DFT results

compound, space group, method, volume-normalized absorption cross section of a small nanosphere in water (400–700 nm) [μm²/μm³], volume-normalized absorption cross section of a small nanosphere in water (700–1350 nm) [μm²/μm³]
Sr2AuSb2, "C2/m, No. 12", r²SCAN+rVV10, 13, 2.9
Ba2AgIn4Ga3, "P-4m2, No. 115", r2SCAN meta-GGA, 14, 5.4
Sc3Te4, "Cmmm, No. 65", r²SCAN+rVV10, 12, 4.5
LiPd2Sn2, "P-3m1, No. 164", r2SCAN meta-GGA, 15, 8.5
BaCaCuGe3, "Fmmm, No. 69", r2SCAN meta-GGA, 13, 4.6
Sr3Ag2In4, "C2/m, No. 12", r2SCAN meta-GGA, 24, 4.7
La2Pd2GeAs, "P-6m2, No. 187", r2SCAN meta-GGA, 17, 6.8
CaAu2Si2, P4/nmm, r2SCAN meta-GGA, 21, 6.6
PdPt2As, "Cmcm, No. 63", r2SCAN meta-GGA, 14, 4.6
TaPt9In2, "P4/mmm, No. 123", r2SCAN meta-GGA, 9.6, 2.5
HfZrAl, "P6_3/mmc, No. 194", r2SCAN meta-GGA, 12, 5.4
Ca2MgPt3Al4, "P-4m2, No. 115", r2SCAN meta-GGA, 33, 3.6
Sr2MgAl3, "R-3m, No. 166", r2SCAN meta-GGA, 22, 4.7
Zr6PdPt, I4/mmm, r2SCAN meta-GGA, 16, 3.6
Ca12Ag6Sn, "Im-3, No. 204", r2SCAN meta-GGA, 37, 7.3
Bi-IV, Cmce, r²SCAN+rVV10, 8.6, 2.3